## wurtzite AlN with Sc on 16.7% of the cation sites, with the dopants filling whole columns along c, stress-free, Al40Sc8N48 cell, uniform polarization reversal through the layered hexagonal structure
r2SCAN results
remark: not checked against measurements
polarisation switching barrier: 176.6 meV per formula unit
E_reversed − E_initial (dopants fixed in place): 0.0 meV per formula unit

## polar orthorhombic (space group No. 29) HfO2 co-substituted with Y (6.25% of cation sites) and Ce (3.12% of cation sites) plus compensating O-site vacancies (1.56% of O sites), stress-free, single Hf29Y2CeO63 special quasirandom structure, collective polarization reversal through the nonpolar tetragonal intermediate
PBEsol results
remark: not checked against measurements
polarisation switching barrier: 60.2 meV per formula unit
E_reversed − E_initial (dopants fixed in place): 25.5 meV per formula unit
switched charge density along c divided by two (Ps): 47.7 μC cm⁻²

## wurtzite GaN co-doped with Zn on 2.08% of cation sites and O on 2.08% of anion sites, no applied stress, one quasirandom Ga47ZnN47O supercell, lowest-energy route found for polarity inversion of 48 f.u., path unconstrained
PBEsol results
remark: not checked against measurements
polarisation switching barrier: 112.1 meV per formula unit

## wurtzite GaN with In on 33.3% of the cation sites, stress-free, one quasi-random Ga32In16N48 cell, uniform polarization reversal through the layered hexagonal structure
PBEsol results
remark: not checked against measurements
polarisation switching barrier: 405.6 meV per formula unit
E_reversed − E_initial (dopants fixed in place): 0.1 meV per formula unit
switched charge density along c divided by two (Ps): 123.9 μC cm⁻²

## polar orthorhombic (space group No. 29) ZrO2 co-substituted with Gd (6.25% of cation sites) and Sc (6.25% of cation sites) plus compensating O-site vacancies (3.12% of O sites), at zero stress, one Zr28Gd2Sc2O62 SQS realization, spatially uniform switching, roles of polar and spacer layers exchanged
HSE06 on r²SCAN+rVV10 geometries results
remark: not checked against measurements; a more distorted form of the stress-free polar phase is lower
polarisation switching barrier: 19.3 meV per formula unit

## polar Pca2₁ Hf0.5Zr0.5O2 containing Sb on 12.5% of cation sites together with compensating O-site vacancies on 3.12% of O sites, zero external stress, single Hf14Zr14Sb4O62 SQS cell, concerted ferroelectric switching by O migration across the cation layers via Pbcm
LDA results
remark: not checked against measurements
polarisation switching barrier: 158.7 meV per formula unit
E_reversed − E_initial (dopants fixed in place): 28.6 meV per formula unit
switched charge density along c divided by two (Ps): 74.2 μC cm⁻²

## wurtzite AlN co-doped with Mg on 8.33% of cation sites and O on 8.33% of anion sites, σ = 0, Al44Mg4N44O4 SQS (one configuration), homogeneous P reversal, wurtzite → h-BN-like → inverted wurtzite
PBEsol results
remark: not checked against measurements
polarisation switching barrier: 157.7 meV per formula unit
E_reversed − E_initial (dopants fixed in place): 0.7 meV per formula unit

## Hf0.5Zr0.5O2 (polar orthorhombic, No. 29) doped with Ga on 3.12% of cation sites and F on 1.56% of anion sites, at zero stress, one Zr16Hf15GaO63F SQS realization, spatially uniform switching, roles of polar and spacer layers exchanged
LDA results
remark: not checked against measurements; the band's highest image may be no saddle; another path to the same state is lower
polarisation switching barrier: 136.7 meV per formula unit

## Ca-Zr co-doped wurtzite GaN with 8.33% Ca and 8.33% Zr on the cation sites, σ = 0, Ga40Ca4Zr4N48 SQS (one configuration), homogeneous P reversal, wurtzite → h-BN-like → inverted wurtzite
r2SCAN results
remark: not checked against measurements
polarisation switching barrier: 348.3 meV per formula unit
E_reversed − E_initial (dopants fixed in place): 13.1 meV per formula unit
switched charge density along c divided by two (Ps): 122.6 μC cm⁻²

## HfO2 (polar orthorhombic, No. 29) doped with Al on 6.25% of cation sites and F on 3.12% of anion sites, no applied stress, one quasirandom Hf30Al2O62F2 supercell, lowest-energy route found for polarity inversion of 32 f.u., path unconstrained
LDA results
remark: not checked against measurements
polarisation switching barrier: 59.6 meV per formula unit

## GaN (wurtzite), Lu content 8.33% of cation sites, σ = 0, Ga44Lu4N48 SQS (one configuration), homogeneous P reversal, wurtzite → h-BN-like → inverted wurtzite
PBEsol results
remark: not checked against measurements
polarisation switching barrier: 393.9 meV per formula unit
E_reversed − E_initial (dopants fixed in place): 0.0 meV per formula unit
switched charge density along c divided by two (Ps): 128.5 μC cm⁻²

## GaN (wurtzite), Sc content 25% of cation sites, (0001) film, in-plane biaxial strain -3%, a single quasi-random Ga36Sc12N48 configuration, best (lowest) unconstrained path found for reversing P in 48 f.u.
r²SCAN+rVV10 results
remark: not checked against measurements
polarisation switching barrier: 108.8 meV per formula unit